DFT results

We ran r²SCAN on Hf4CN3 (Cmmm) and found that its contrast of the reflectance between polarisations at 532 nm is 4 points. When BaN4 (Pnma) is calculated with r²SCAN, the contrast of the reflectance between polarisations at 532 nm is 15 points. We ran r²SCAN on RaN4 (Pnma) and found that its contrast of the reflectance between polarisations at 532 nm is 30 points. When Li4SiSb3 (Im-3m) is calculated with r²SCAN, the contrast of the reflectance between polarisations at 532 nm is 0 points. We ran r²SCAN on PdPt2Al6 (P-3m1) and found that its contrast of the reflectance between polarisations at 532 nm is 0 points.